Relaxed structures from a DFT study of these cases, among others:
- a bilayer of PtSSe (S-Pt-Se from the bottom) on HfS2 in AbC AbC stacking; sites lettered from the bottom, anions in capitals, strained to a common lattice
- a bilayer of PtSSe (S-Pt-Se from the bottom) on HfS2 in AbC BcA stacking; sites lettered from the bottom, anions in capitals, strained to a common lattice
- a bilayer of PtSSe (S-Pt-Se from the bottom) on HfS2 midway between AbC AbC and AbC BcA stacking; sites lettered from the bottom, anions in capitals, strained to a common lattice
- a bilayer of PtSSe (S-Pt-Se from the bottom) on HfS2 in AbC CaB stacking; sites lettered from the bottom, anions in capitals, strained to a common lattice
- a bilayer of PtSSe (S-Pt-Se from the bottom) on HfS2 sliding from AbC AbC to AbC BcA stacking; sites lettered from the bottom, anions in capitals, strained to a common lattice
- a bilayer of PtSSe (S-Pt-Se from the bottom) on HfS2 with its upper layer shifted 1/6 of the cell's long diagonal from AbC CaB stacking; sites lettered from the bottom, anions in capitals, strained to a common lattice
- a bilayer of PtSSe (S-Pt-Se from the bottom) on HfS2 with its upper layer shifted 5/12 of the cell's long diagonal from AbC CaB stacking; sites lettered from the bottom, anions in capitals, strained to a common lattice
- a bilayer of PtSSe (S-Pt-Se from the bottom) on HfS2 with its upper layer shifted 7/12 of the cell's long diagonal from AbC CaB stacking; sites lettered from the bottom, anions in capitals, strained to a common lattice

They can include metastable forms, forms that only their symmetry keeps from distorting, and reference structures, such as a clean host or a free molecule. Many lattices were held, and may come from another functional.

A free-standing sheet (1 Hf, 1 Pt, 3 S and 1 Se atoms), relaxed in r2SCAN+rVV10:
6
Lattice="3.1321 -1.8083 0 3.1321 1.8083 0 0 0 23" pbc="T T F"
S 0 0 6.96
Hf 2.088 0 8.403
S 4.176 0 9.845
S 4.176 0 13.474
Pt 0 0 14.694
Se 2.088 0 16.04

A free-standing sheet (1 Hf, 1 Pt, 3 S and 1 Se atoms), relaxed in r2SCAN+rVV10 with the layers' lateral shift held:
6
Lattice="3.1321 -1.8083 0 3.1321 1.8083 0 0 0 23" pbc="T T F"
S 0.001 0 7.098
Hf 2.091 0 8.542
S 4.173 0 9.984
S 5.224 0 13.336
Pt 1.042 0 14.555
Se 3.13 0 15.902

A free-standing sheet (1 Hf, 1 Pt, 3 S and 1 Se atoms), relaxed in r2SCAN+rVV10:
6
Lattice="3.1321 -1.8083 0 3.1321 1.8083 0 0 0 23" pbc="T T F"
S 0 0 7.316
Hf 2.088 0 8.758
S 4.176 0 10.203
S 0 0 13.12
Pt 2.088 0 14.336
Se 4.176 0 15.684

A free-standing sheet (1 Hf, 1 Pt, 3 S and 1 Se atoms), relaxed in r2SCAN+rVV10 with the layers' lateral shift held:
6
Lattice="3.1321 -1.8083 0 3.1321 1.8083 0 0 0 23" pbc="T T F"
S 6.263 0 7.268
Hf 2.088 0 8.711
S 4.178 0 10.155
S 0.519 0 13.167
Pt 2.612 0 14.384
Se 4.699 0 15.732

A free-standing sheet (1 Hf, 1 Pt, 3 S and 1 Se atoms), relaxed in r2SCAN+rVV10 with the layers' lateral shift held:
6
Lattice="3.1321 -1.8083 0 3.1321 1.8083 0 0 0 23" pbc="T T F"
S 6.263 0 7.217
Hf 2.089 0 8.66
S 4.176 0 10.103
S 1.043 0 13.218
Pt 3.133 0 14.436
Se 5.22 0 15.783

A free-standing sheet (1 Hf, 1 Pt, 3 S and 1 Se atoms), relaxed in r2SCAN+rVV10 with the layers' lateral shift held:
6
Lattice="3.1321 -1.8083 0 3.1321 1.8083 0 0 0 23" pbc="T T F"
S 0 0 7.217
Hf 2.09 0 8.66
S 4.174 0 10.103
S 1.566 0 13.217
Pt 3.654 0 14.436
Se 5.742 0 15.783

A free-standing sheet (1 Hf, 1 Pt, 3 S and 1 Se atoms), relaxed in r2SCAN+rVV10:
6
Lattice="3.1321 -1.8083 0 3.1321 1.8083 0 0 0 23" pbc="T T F"
S 0 0 7.235
Hf 2.088 0 8.678
S 4.176 0 10.121
S 2.088 0 13.199
Pt 4.176 0 14.419
Se 0 0 15.765

A free-standing sheet (1 Hf, 1 Pt, 3 S and 1 Se atoms), relaxed in r2SCAN+rVV10 with the layers' lateral shift held:
6
Lattice="3.1321 -1.8083 0 3.1321 1.8083 0 0 0 23" pbc="T T F"
S 0 0 7.086
Hf 2.084 0 8.529
S 4.18 0 9.971
S 3.129 0 13.348
Pt 5.221 0 14.568
Se 1.046 0 15.915

A free-standing sheet (1 Hf, 1 Pt, 3 S and 1 Se atoms), relaxed in rev-vdW-DF2:
6
Lattice="3.1371 -1.8112 0 3.1371 1.8112 0 0 0 23" pbc="T T F"
S 0 0 6.986
Hf 2.091 0 8.438
S 4.183 0 9.889
S 4.183 0 13.423
Pt 0 0 14.651
Se 2.091 0 16.015

A free-standing sheet (1 Hf, 1 Pt, 3 S and 1 Se atoms), relaxed in rev-vdW-DF2 with the layers' lateral shift held:
6
Lattice="3.1371 -1.8112 0 3.1371 1.8112 0 0 0 23" pbc="T T F"
S 0 0 7.122
Hf 2.095 0 8.574
S 4.179 0 10.026
S 5.232 0 13.287
Pt 1.044 0 14.514
Se 3.135 0 15.878

A free-standing sheet (1 Hf, 1 Pt, 3 S and 1 Se atoms), relaxed in rev-vdW-DF2:
6
Lattice="3.1371 -1.8112 0 3.1371 1.8112 0 0 0 23" pbc="T T F"
S 0 0 7.349
Hf 2.091 0 8.8
S 4.183 0 10.256
S 0 0 13.062
Pt 2.091 0 14.284
Se 4.183 0 15.651

A free-standing sheet (1 Hf, 1 Pt, 3 S and 1 Se atoms), relaxed in rev-vdW-DF2 with the layers' lateral shift held:
6
Lattice="3.1371 -1.8112 0 3.1371 1.8112 0 0 0 23" pbc="T T F"
S 6.272 0 7.296
Hf 2.092 0 8.747
S 4.185 0 10.202
S 0.52 0 13.114
Pt 2.616 0 14.338
Se 4.707 0 15.704

A free-standing sheet (1 Hf, 1 Pt, 3 S and 1 Se atoms), relaxed in rev-vdW-DF2 with the layers' lateral shift held:
6
Lattice="3.1371 -1.8112 0 3.1371 1.8112 0 0 0 23" pbc="T T F"
S 6.272 0 7.238
Hf 2.094 0 8.69
S 4.182 0 10.143
S 1.044 0 13.171
Pt 3.138 0 14.397
Se 5.229 0 15.762

A free-standing sheet (1 Hf, 1 Pt, 3 S and 1 Se atoms), relaxed in rev-vdW-DF2 with the layers' lateral shift held:
6
Lattice="3.1371 -1.8112 0 3.1371 1.8112 0 0 0 23" pbc="T T F"
S 6.273 0 7.231
Hf 2.095 0 8.683
S 4.181 0 10.136
S 1.569 0 13.177
Pt 3.66 0 14.405
Se 5.751 0 15.769

A free-standing sheet (1 Hf, 1 Pt, 3 S and 1 Se atoms), relaxed in rev-vdW-DF2:
6
Lattice="3.1371 -1.8112 0 3.1371 1.8112 0 0 0 23" pbc="T T F"
S 0 0 7.25
Hf 2.091 0 8.702
S 4.183 0 10.155
S 2.091 0 13.158
Pt 4.183 0 14.386
Se 0 0 15.75

A free-standing sheet (1 Hf, 1 Pt, 3 S and 1 Se atoms), relaxed in rev-vdW-DF2 with the layers' lateral shift held:
6
Lattice="3.1371 -1.8112 0 3.1371 1.8112 0 0 0 23" pbc="T T F"
S 0.001 0 7.104
Hf 2.086 0 8.556
S 4.187 0 10.008
S 3.134 0 13.305
Pt 5.23 0 14.532
Se 1.047 0 15.896

A free-standing sheet (1 Hf, 1 Pt, 3 S and 1 Se atoms), relaxed in optB86b-vdW:
6
Lattice="3.1339 -1.8093 0 3.1339 1.8093 0 0 0 23" pbc="T T F"
S 0 0 6.982
Hf 2.089 0 8.436
S 4.178 0 9.889
S 4.178 0 13.424
Pt 0 0 14.653
Se 2.089 0 16.018

A free-standing sheet (1 Hf, 1 Pt, 3 S and 1 Se atoms), relaxed in optB86b-vdW with the layers' lateral shift held:
6
Lattice="3.1339 -1.8093 0 3.1339 1.8093 0 0 0 23" pbc="T T F"
S 0 0 7.116
Hf 2.093 0 8.57
S 4.175 0 10.023
S 5.227 0 13.29
Pt 1.043 0 14.518
Se 3.132 0 15.884

A free-standing sheet (1 Hf, 1 Pt, 3 S and 1 Se atoms), relaxed in optB86b-vdW:
6
Lattice="3.1339 -1.8093 0 3.1339 1.8093 0 0 0 23" pbc="T T F"
S 0 0 7.34
Hf 2.089 0 8.793
S 4.178 0 10.25
S 0 0 13.068
Pt 2.089 0 14.292
Se 4.178 0 15.66

A free-standing sheet (1 Hf, 1 Pt, 3 S and 1 Se atoms), relaxed in optB86b-vdW with the layers' lateral shift held:
6
Lattice="3.1339 -1.8093 0 3.1339 1.8093 0 0 0 23" pbc="T T F"
S 6.266 0 7.287
Hf 2.089 0 8.741
S 4.18 0 10.196
S 0.519 0 13.12
Pt 2.614 0 14.345
Se 4.702 0 15.712

A free-standing sheet (1 Hf, 1 Pt, 3 S and 1 Se atoms), relaxed in optB86b-vdW with the layers' lateral shift held:
6
Lattice="3.1339 -1.8093 0 3.1339 1.8093 0 0 0 23" pbc="T T F"
S 6.266 0 7.231
Hf 2.091 0 8.685
S 4.178 0 10.139
S 1.043 0 13.175
Pt 3.135 0 14.403
Se 5.223 0 15.769

A free-standing sheet (1 Hf, 1 Pt, 3 S and 1 Se atoms), relaxed in optB86b-vdW with the layers' lateral shift held:
6
Lattice="3.1339 -1.8093 0 3.1339 1.8093 0 0 0 23" pbc="T T F"
S 6.267 0 7.225
Hf 2.092 0 8.679
S 4.177 0 10.133
S 1.567 0 13.181
Pt 3.656 0 14.409
Se 5.745 0 15.775

A free-standing sheet (1 Hf, 1 Pt, 3 S and 1 Se atoms), relaxed in optB86b-vdW:
6
Lattice="3.1339 -1.8093 0 3.1339 1.8093 0 0 0 23" pbc="T T F"
S 0 0 7.244
Hf 2.089 0 8.697
S 4.178 0 10.151
S 2.089 0 13.162
Pt 4.178 0 14.391
Se 0 0 15.757

A free-standing sheet (1 Hf, 1 Pt, 3 S and 1 Se atoms), relaxed in optB86b-vdW with the layers' lateral shift held:
6
Lattice="3.1339 -1.8093 0 3.1339 1.8093 0 0 0 23" pbc="T T F"
S 0.001 0 7.099
Hf 2.084 0 8.552
S 4.183 0 10.006
S 3.131 0 13.307
Pt 5.224 0 14.536
Se 1.046 0 15.901

A free-standing sheet (1 Hf, 1 Pt, 3 S and 1 Se atoms), relaxed in LDA:
6
Lattice="3.1007 -1.7902 0 3.1007 1.7902 0 0 0 23" pbc="T T F"
S 0 0 7.07
Hf 2.067 0 8.505
S 4.134 0 9.942
S 4.134 0 13.394
Pt 0 0 14.593
Se 2.067 0 15.931

A free-standing sheet (1 Hf, 1 Pt, 3 S and 1 Se atoms), relaxed in LDA with the layers' lateral shift held:
6
Lattice="3.1007 -1.7902 0 3.1007 1.7902 0 0 0 23" pbc="T T F"
S -0.001 0 7.216
Hf 2.07 0 8.652
S 4.132 0 10.09
S 5.171 0 13.247
Pt 1.032 0 14.445
Se 3.1 0 15.784

A free-standing sheet (1 Hf, 1 Pt, 3 S and 1 Se atoms), relaxed in LDA:
6
Lattice="3.1007 -1.7902 0 3.1007 1.7902 0 0 0 23" pbc="T T F"
S 0 0 7.474
Hf 2.067 0 8.908
S 4.134 0 10.353
S 0 0 12.989
Pt 2.067 0 14.183
Se 4.134 0 15.525

A free-standing sheet (1 Hf, 1 Pt, 3 S and 1 Se atoms), relaxed in LDA with the layers' lateral shift held:
6
Lattice="3.1007 -1.7902 0 3.1007 1.7902 0 0 0 23" pbc="T T F"
S 6.199 0 7.417
Hf 2.069 0 8.851
S 4.135 0 10.293
S 0.514 0 13.047
Pt 2.586 0 14.243
Se 4.652 0 15.584

A free-standing sheet (1 Hf, 1 Pt, 3 S and 1 Se atoms), relaxed in LDA with the layers' lateral shift held:
6
Lattice="3.1007 -1.7902 0 3.1007 1.7902 0 0 0 23" pbc="T T F"
S 6.198 0 7.346
Hf 2.072 0 8.781
S 4.133 0 10.22
S 1.032 0 13.117
Pt 3.102 0 14.315
Se 5.168 0 15.655

A free-standing sheet (1 Hf, 1 Pt, 3 S and 1 Se atoms), relaxed in LDA with the layers' lateral shift held:
6
Lattice="3.1007 -1.7902 0 3.1007 1.7902 0 0 0 23" pbc="T T F"
S 6.199 0 7.334
Hf 2.072 0 8.769
S 4.132 0 10.207
S 1.55 0 13.129
Pt 3.618 0 14.328
Se 5.684 0 15.667

A free-standing sheet (1 Hf, 1 Pt, 3 S and 1 Se atoms), relaxed in LDA:
6
Lattice="3.1007 -1.7902 0 3.1007 1.7902 0 0 0 23" pbc="T T F"
S 0 0 7.348
Hf 2.067 0 8.783
S 4.134 0 10.221
S 2.067 0 13.115
Pt 4.134 0 14.314
Se 0 0 15.653

A free-standing sheet (1 Hf, 1 Pt, 3 S and 1 Se atoms), relaxed in LDA with the layers' lateral shift held:
6
Lattice="3.1007 -1.7902 0 3.1007 1.7902 0 0 0 23" pbc="T T F"
S 0.002 0 7.197
Hf 2.061 0 8.632
S 4.138 0 10.07
S 3.099 0 13.267
Pt 5.169 0 14.465
Se 1.034 0 15.804

A free-standing sheet (1 Hf, 1 Pt, 3 S and 1 Se atoms), relaxed in r2SCAN+rVV10 with the layers' lateral shift held:
6
Lattice="3.1321 -1.8083 0 3.1321 1.8083 0 0 0 23" pbc="T T F"
S 3.131 1.807 7.163
Hf 2.089 -0.003 8.606
S 4.176 0.004 10.049
S 1.043 0.448 13.271
Pt 3.133 0.454 14.49
Se 5.22 0.454 15.837
